With HSE06, we obtain for a complex of Zr-site La and Hf-site Ti in HfZrO4 (space group Pc) (polar orthorhombic phase, Hf and Zr in alternate (001) planes, charge -2, spin 1/2, about C1 symmetry, nucleus: Hf with 7 O at 2.04 to 2.23 Å, 3.49 Å from the atom with the most spin) (remark: hardly checked against measurements for such a metal; the isotropic part lacks core polarization) a principal component of A(¹⁷⁷Hf) with the smallest absolute value of 4.71 MHz, a ¹⁷⁷Hf principal hyperfine coupling constant (middle by magnitude) of 5.03 MHz and a largest-magnitude principal value of the ¹⁷⁷Hf hyperfine tensor of 5.38 MHz.
With HSE06, we obtain for a complex of O-site N and Si-site P in zircon-type HfSiO4 (charge -1, spin 1/2, about C1 symmetry, nucleus: Hf with 8 O at 2.17 to 2.30 Å, with the most spin) (remark: hardly checked against measurements for such a metal; this charge is never the stable one; the orbital term is left out, and may be large; the isotropic part lacks core polarization) a principal component of A(¹⁷⁷Hf) with the smallest absolute value of -119 MHz, a ¹⁷⁷Hf principal hyperfine coupling constant (middle by magnitude) of -120 MHz and a largest-magnitude principal value of the ¹⁷⁷Hf hyperfine tensor of -178 MHz.
With HSE06, we obtain for a complex of Hf-site Sc and Hf-site Si in ferroelectric orthorhombic HfO2 (charge 0, spin 1/2, about C1 symmetry, nucleus: Hf with 7 O at 2.03 to 2.29 Å, 4.77 Å from the atom with the most spin) (remark: a lower, rearranged state exists; the electron may be partly the host's own; the isotropic part lacks core polarization) a principal component of A(¹⁷⁷Hf) with the smallest absolute value of 1.46 MHz, a ¹⁷⁷Hf principal hyperfine coupling constant (middle by magnitude) of 1.48 MHz and a largest-magnitude principal value of the ¹⁷⁷Hf hyperfine tensor of 2.41 MHz.